r2SCAN+rVV10 gives a (100)-oriented ordered Sn0.5Si0.5O2 surface (P-421m, #113) (film 6.7 angstroms in thickness) an electron affinity of 5.67 eV.
DFT (PBEsol) predicts that the (100) surface of TiSiO4 (Cmmm) (12.5 Å film) has an electron affinity of 6.34 eV.
DFT (PBEsol) gives a (010)-oriented ordered Ga0.75Al0.25N surface (Cm, #8) (film 6.3 angstroms in thickness) an electron affinity of 3.89 eV.
DFT (LDA) predicts that a two-dimensional crystal of ordered As2S1.5Se1.5 (Cm, #8) (1 layer thick) (remark: doubtful) has an electron affinity of 4.52 eV.